Calculated properties

DFT-r2SCAN run on CaGdPd2As2 [P63/mmc], (10-13) surface finished: surface energy = 1.10 J/m²
DFT-r2SCAN run on Hf2NbAl (102) surface [P4/mmm] finished: surface energy = 2.04 J/m²
r2SCAN+rVV10 run on LiTlTe (001) surface [P4/nmm] finished: surface energy = 0.26 J/m²
r2SCAN+rVV10 run on PdAsSe (100) surface [P213] finished: surface energy = 0.69 J/m²
DFT-r2SCAN run on Ag2HfIn (110) surface [Fm-3m] finished: surface energy = 1.22 J/m²
r2SCAN+rVV10 run on La10C4I15 (100) surface [P-1] finished: surface energy = 0.27 J/m²
DFT-r2SCAN run on TlAs (311) surface [F-43m] (remark: perhaps lowered by a distortion) finished: surface energy = 0.48 J/m²
DFT-r2SCAN run on CdInSbTe (100) surface [Pmn21] finished: surface energy = 0.36 J/m²
r2SCAN+rVV10 run on Hf2Hg [I4/mmm], (107) surface finished: surface energy = 1.94 J/m²
DFT-r2SCAN run on CaMg4Ir [Pmma], (100) surface finished: surface energy = 0.82 J/m²
r2SCAN+rVV10 run on BaCdS2 [Pnma], (001) surface finished: surface energy = 0.69 J/m²
DFT-r2SCAN run on Na6CdI8 [Fm-3m], (210) surface finished: surface energy = 0.18 J/m²